indium tantalum oxide (InTaO3) (space group C2/m), (110) face, 12.5 Å film | r²SCAN | surface formation energy 0.57 J/m2
VPt4 (space group I4/m), (110) surface, 8.7 Å film | rMS-RPBEl (remark: doubtful: it includes the strain energy of another functional's geometry) | surface formation energy 2.32 J/m2